Crystal	Space group	Theory	Cell volume per atom [Å^3/atom]
Mn7Co3O16	Pm, #6	r2SCAN+U	10.2
ScLaTe3	Pnma, #62	BEEF-vdW	32.6
BaSrHg2O4	R-3m	DFT-r2SCAN	22.0
Cs3V7O16	Cm	r2SCAN+U	19.2
Ca2ThI6	P3m1	r2SCAN+rVV10	38.7
PdCs3Sb	Cmcm, #63	r2SCAN+rVV10	44.5
NiCrF6	R-3	r2SCAN+U+rVV10	11.2
HgCsClF2	I4/mcm, #140	DFT-r2SCAN	23.6